Computed values

| formula | case | functional | remark | result |
|---|---|---|---|---|
| SiH₃Cl* dissociation to SiH₂Cl* and H* on the Ni/Si-terminated NiSi(111) surface with 2.6 preadsorbed Si atoms per nm² | simulation cell of 1.16 nm² in the surface plane | harmonic transition-state theory on RPBE//rev-vdW-DF2 | the reactant is unbound in this method, so this means little | log10 of the forward rate coefficient in s⁻¹ at 200 °C 6.4; log10 of the forward rate coefficient in s⁻¹ at 300 °C 7.3; log10 of the forward rate coefficient in s⁻¹ at 400 °C 7.9 |
| the reaction Al(C2H5)I2* → AlI2* + C2H5* on Al/Sc-terminated Al3Sc(111) | - | harmonic transition-state theory on r²SCAN+rVV10//rev-vdW-DF2 | the same calculation in rev-vdW-DF2 missed its lab check on barriers | log10 of the forward rate coefficient in s⁻¹ at 200 °C 0.8; log10 of the forward rate coefficient in s⁻¹ at 300 °C 2.8; log10 of the forward rate coefficient in s⁻¹ at 400 °C 4.2; log10 of the backward rate constant in site⁻¹ s⁻¹ at 300 °C and unit coverages 6.9; log10 of the reaction probability per gas-surface collision at 300 °C 0.0 |
| the reaction Ru(CH2CHCH2)2(cod)* + O* → Ru(CH2CHCH2)2* + cyclo[CH(O)CH2CH2CHCHCH2CH2CH]* on Ru(0001) | cod: 1,5-cyclooctadiene | harmonic transition-state theory on RPBE//rev-vdW-DF2 | only an estimate, as no saddle converged | log10 of the forward rate coefficient in s⁻¹ per surface site at 200 °C, for unit coverages of the reactants -0.8; log10 of the forward rate coefficient in s⁻¹ per surface site at 300 °C, for unit coverages of the reactants 2.1; log10 of the forward rate coefficient in s⁻¹ per surface site at 400 °C, for unit coverages of the reactants 4.1; log10 of the backward rate constant in site⁻¹ s⁻¹ at 300 °C and unit coverages -1.1 |
| CH₂CHC* dissociation into CHCHC* + H* on ScSi(010) (Sc/Si termination, c < a < b setting) | - | harmonic transition-state theory on RPBE//rev-vdW-DF2 | - | log10 of the forward rate coefficient in s⁻¹ at 200 °C 3.9; log10 of the forward rate coefficient in s⁻¹ at 300 °C 5.4; log10 of the forward rate coefficient in s⁻¹ at 400 °C 6.4; log10 of the backward rate constant in site⁻¹ s⁻¹ at 300 °C and unit coverages 3.2 |
| reaction Al(acac)* → Al* + acac* on Al/Rh-terminated RhAl(110) | acac: acetylacetonate | harmonic transition-state theory on RPBE//rev-vdW-DF2 | the saddle has no imaginary mode on a rigid slab; the barrier may be too low, as DFT didn't follow the whole path; DFT didn't follow the whole path | log10 of the forward rate coefficient in s⁻¹ at 200 °C -22.0; log10 of the forward rate coefficient in s⁻¹ at 300 °C -16.2; log10 of the forward rate coefficient in s⁻¹ at 400 °C -12.1; log10 of the backward rate constant in site⁻¹ s⁻¹ at 300 °C and unit coverages 6.8 |
| surface decomposition of CH₃CCH* to CH₃CC* + H* on the Si termination of NbSi₂(10-12) | - | harmonic transition-state theory on r²SCAN+rVV10//rev-vdW-DF2 | the same calculation in rev-vdW-DF2 missed its lab check on barriers | log10 of the forward rate coefficient in s⁻¹ at 200 °C 0.3; log10 of the forward rate coefficient in s⁻¹ at 300 °C 2.5; log10 of the forward rate coefficient in s⁻¹ at 400 °C 4.1; log10 of the backward rate constant in site⁻¹ s⁻¹ at 300 °C and unit coverages 1.0; log10 of the reaction probability per gas-surface collision at 300 °C 0.0 |
| the reaction CH3NH* → CH2NH* + H* on Si-terminated C54-TiSi2(111) | - | harmonic transition-state theory on r²SCAN+rVV10//rev-vdW-DF2 | the same calculation in rev-vdW-DF2 missed its lab check on barriers | log10 of the forward rate coefficient in s⁻¹ at 200 °C -0.5; log10 of the forward rate coefficient in s⁻¹ at 300 °C 1.8; log10 of the forward rate coefficient in s⁻¹ at 400 °C 3.4; log10 of the backward rate constant in site⁻¹ s⁻¹ at 300 °C and unit coverages 3.9 |
| surface decomposition of CHOH* to COH* + H* on the Al termination of RuAl(100) | - | harmonic transition-state theory on r²SCAN+rVV10//rev-vdW-DF2 | the same calculation in rev-vdW-DF2 missed its lab check on barriers | log10 of the forward rate coefficient in s⁻¹ at 200 °C 1.4; log10 of the forward rate coefficient in s⁻¹ at 300 °C 3.5; log10 of the forward rate coefficient in s⁻¹ at 400 °C 4.9; log10 of the backward rate constant in site⁻¹ s⁻¹ at 300 °C and unit coverages 10.0 |
| the reaction Al(CH3)* → Al* + CH3* on Al/Ni-terminated NiAl(110) precovered with 12.8 Al per nm² | 0.94 nm² cell | harmonic transition-state theory on RPBE//rev-vdW-DF2 | - | log10 of the forward rate coefficient in s⁻¹ at 200 °C 5.1; log10 of the forward rate coefficient in s⁻¹ at 300 °C 6.3; log10 of the forward rate coefficient in s⁻¹ at 400 °C 7.2 |
| elementary step C₂H₂* → 2CH* on the Mo(111) surface | - | harmonic transition-state theory on optB88-vdW//rev-vdW-DF2 | the same calculation in rev-vdW-DF2 missed its lab check on barriers; the saddle has no imaginary mode on a rigid slab | log10 of the forward rate coefficient in s⁻¹ at 200 °C 4.4; log10 of the forward rate coefficient in s⁻¹ at 300 °C 6.0; log10 of the forward rate coefficient in s⁻¹ at 400 °C 7.2; log10 of the backward rate constant in site⁻¹ s⁻¹ at 300 °C and unit coverages 5.6; log10 of the reaction probability per gas-surface collision at 300 °C 0.0 |
| reaction SiHBr2* → SiBr2* + H* on Si-terminated ZrSi2(021) (axes c < a < b) | - | harmonic transition-state theory on rev-vdW-DF2 | this method missed its lab check on barriers | log10 of the forward rate coefficient in s⁻¹ at 200 °C 10.4; log10 of the forward rate coefficient in s⁻¹ at 300 °C 10.9; log10 of the forward rate coefficient in s⁻¹ at 400 °C 11.3; log10 of the backward rate constant in site⁻¹ s⁻¹ at 300 °C and unit coverages 6.9 |
| loss of one H atom from adsorbed CH₂NCH to the Al/Co-terminated CoAl(110) surface, leaving CHNCH* and H* | - | harmonic transition-state theory on optB88-vdW//rev-vdW-DF2 | the same calculation in rev-vdW-DF2 missed its lab check on barriers | log10 of the forward rate coefficient in s⁻¹ at 200 °C 5.7; log10 of the forward rate coefficient in s⁻¹ at 300 °C 7.2; log10 of the forward rate coefficient in s⁻¹ at 400 °C 8.2; log10 of the backward rate constant in site⁻¹ s⁻¹ at 300 °C and unit coverages 6.7 |
| MoO₂Cl(a) → MoO₂(a) + Cl(a) on the Si-terminated (112) face of the tetragonal polymorph of MoSi₂ | - | harmonic transition-state theory on optB88-vdW//rev-vdW-DF2 | the same calculation in rev-vdW-DF2 missed its lab check on barriers; the surface itself rearranges | log10 of the forward rate coefficient in s⁻¹ at 200 °C 8.6; log10 of the forward rate coefficient in s⁻¹ at 300 °C 9.2; log10 of the forward rate coefficient in s⁻¹ at 400 °C 9.7; log10 of the backward rate constant in site⁻¹ s⁻¹ at 300 °C and unit coverages 6.8 |
| SiH₃CH₃* ⟶ SiH₂CH₃* + H* dissociation on the mixed Ru/Si-terminated (110) facet of RuSi (CsCl type) | - | harmonic transition-state theory on optB88-vdW//rev-vdW-DF2 | the same calculation in rev-vdW-DF2 missed its lab check on barriers; it probably has a faster way to split | log10 of the forward rate coefficient in s⁻¹ at 200 °C 10.0; log10 of the forward rate coefficient in s⁻¹ at 300 °C 10.6; log10 of the forward rate coefficient in s⁻¹ at 400 °C 11.1; log10 of the backward rate constant in site⁻¹ s⁻¹ at 300 °C and unit coverages 10.1; log10 of the reaction probability per gas-surface collision at 300 °C 0.0 |
| reaction Ti(CH3CH(CH3)O)(NH)* → Ti(CH3CH(CH3)OH)N* on N/Ti-terminated TiN(100) | - | harmonic transition-state theory on RPBE//rev-vdW-DF2 | - | log10 of the forward rate coefficient in s⁻¹ at 200 °C -8.3; log10 of the forward rate coefficient in s⁻¹ at 300 °C -4.6; log10 of the forward rate coefficient in s⁻¹ at 400 °C -2.0; log₁₀ of the backward rate constant k_b (s⁻¹) at 300 °C 10.6 |
| CH₃(ads) → CH₂(ads) + H(ads) on the W(110) surface | - | harmonic transition-state theory on RPBE//rev-vdW-DF2 | - | log10 of the forward rate coefficient in s⁻¹ at 200 °C 8.0; log10 of the forward rate coefficient in s⁻¹ at 300 °C 9.0; log10 of the forward rate coefficient in s⁻¹ at 400 °C 9.7; log10 of the backward rate constant in site⁻¹ s⁻¹ at 300 °C and unit coverages 4.5 |
| P2* dissociation into 2 P* on the Si-terminated (112) surface of tetragonal WSi₂ | - | harmonic transition-state theory on rev-vdW-DF2 | this method missed its lab check on barriers; the surface itself rearranges | log10 of the forward rate coefficient in s⁻¹ at 200 °C 9.2; log10 of the forward rate coefficient in s⁻¹ at 300 °C 9.8; log10 of the forward rate coefficient in s⁻¹ at 400 °C 10.3; log10 of the backward rate constant in site⁻¹ s⁻¹ at 300 °C and unit coverages 7.4 |
| surface reaction C₂H₅(a) → CH₃(a) + CH₂(a) over Si-terminated IrSi(011) (axes b < a < c) | - | harmonic transition-state theory on optB88-vdW//rev-vdW-DF2 | the same calculation in rev-vdW-DF2 missed its lab check on barriers | log10 of the forward rate coefficient in s⁻¹ at 200 °C -8.6; log10 of the forward rate coefficient in s⁻¹ at 300 °C -4.9; log10 of the forward rate coefficient in s⁻¹ at 400 °C -2.3; log10 of the backward rate constant in site⁻¹ s⁻¹ at 300 °C and unit coverages -3.4 |
| BCl₃(ads) → BCl₂(ads) + Cl(ads) on the Ni(111) surface | - | harmonic transition-state theory on optB88-vdW//rev-vdW-DF2 | the same calculation in rev-vdW-DF2 missed its lab check on barriers | log10 of the forward rate coefficient in s⁻¹ at 200 °C 12.0; log10 of the forward rate coefficient in s⁻¹ at 300 °C 12.1; log10 of the forward rate coefficient in s⁻¹ at 400 °C 12.2; log10 of the backward rate constant in site⁻¹ s⁻¹ at 300 °C and unit coverages 5.2; log10 of the reaction probability per gas-surface collision at 300 °C 0.0 |
| reaction Co(Cp)* → Co* + (Cp)* on Co(0001) | - | harmonic transition-state theory on r²SCAN+rVV10//rev-vdW-DF2 | the same calculation in rev-vdW-DF2 missed its lab check on barriers; the saddle has no imaginary mode on a rigid slab | log10 of the forward rate coefficient in s⁻¹ at 200 °C 7.0; log10 of the forward rate coefficient in s⁻¹ at 300 °C 7.9; log10 of the forward rate coefficient in s⁻¹ at 400 °C 8.5; log10 of the backward rate constant in site⁻¹ s⁻¹ at 300 °C and unit coverages 8.7 |
| surface decomposition of SiF₃N(CH₃)₂* to SiF₂N(CH₃)₂* + F* on the Si termination of NiSi₂(111) | - | harmonic transition-state theory on optB88-vdW//rev-vdW-DF2 | the same calculation in rev-vdW-DF2 missed its lab check on barriers; DFT didn't follow the whole path | log10 of the forward rate coefficient in s⁻¹ at 200 °C 4.3; log10 of the forward rate coefficient in s⁻¹ at 300 °C 5.4; log10 of the forward rate coefficient in s⁻¹ at 400 °C 6.2; log10 of the backward rate constant in site⁻¹ s⁻¹ at 300 °C and unit coverages 3.4; log10 of the reaction probability per gas-surface collision at 300 °C -6.6 |
| the reaction C2H5* → CH3CH* + H* on Rh(111) | - | harmonic transition-state theory on optB88-vdW//rev-vdW-DF2 | the same calculation in rev-vdW-DF2 missed its lab check on barriers | log10 of the forward rate coefficient in s⁻¹ at 200 °C 9.3; log10 of the forward rate coefficient in s⁻¹ at 300 °C 9.9; log10 of the forward rate coefficient in s⁻¹ at 400 °C 10.3; log10 of the backward rate constant in site⁻¹ s⁻¹ at 300 °C and unit coverages 7.5 |
| the reaction Ti(CH3)F3* → TiF3* + CH3* on Al-terminated Al3Ti(110) | - | harmonic transition-state theory on RPBE//rev-vdW-DF2 | - | log10 of the forward rate coefficient in s⁻¹ at 200 °C 5.0; log10 of the forward rate coefficient in s⁻¹ at 300 °C 6.6; log10 of the forward rate coefficient in s⁻¹ at 400 °C 7.6; log10 of the backward rate constant in site⁻¹ s⁻¹ at 300 °C and unit coverages 8.8 |
| elementary step Ti(N(CH₃)₂)2Cl₂* + AlCl₂* → Ti(N(CH₃)₂)2Cl* + AlCl₃* over the Al-terminated (110) surface of γ-TiAl | - | harmonic transition-state theory on r²SCAN+rVV10//rev-vdW-DF2 | the same calculation in rev-vdW-DF2 missed its lab check on barriers; the slab's lower magnetic state isn't used | log10 of the forward rate coefficient in s⁻¹ per surface site at 200 °C, for unit coverages of the reactants 7.3; log10 of the forward rate coefficient in s⁻¹ per surface site at 300 °C, for unit coverages of the reactants 8.2; log10 of the forward rate coefficient in s⁻¹ per surface site at 400 °C, for unit coverages of the reactants 8.9; log10 of the backward rate constant in site⁻¹ s⁻¹ at 300 °C and unit coverages 7.4 |